- Ca$_2$Zn$_2$Ga (C2/m): r2SCAN meta-GGA average Bader charge of Ca 1.33 e, average Bader charge of Zn -0.89 e, average Bader charge of Ga -0.89 e
- Mn6VO12 (R-3): r2SCAN+U fractional change in magnetic moment per fractional change in volume 0.49, K 193 GPa
- CuFeCr$_2$O$_7$ (P1): r2SCAN+U G-modulus 48.5 GPa, tensile modulus 125 GPa, Poisson's ratio ν 0.29, density 4.33 g/cm^3, K 93.5 GPa, Ranganathan–Ostoja-Starzewski anisotropy index 0.34
- C$_{22}$H$_{14}$Cl$_2$F$_4$N$_6$O$_2$Zn (C2): r2SCAN+rVV10 density of states effective mass for electrons 8.3 m_0, conduction band effective density of states N$_c$ at room temperature 6e+20 cm⁻³, gap to the next-higher conduction band 0.06 eV, effective mass of a hole (m*$_h$) 11 m_0, hole DOS mass m$_{dh}$ 11 m_0, valence band effective density of states N$_v$ at room temperature 9.4e+20 cm⁻³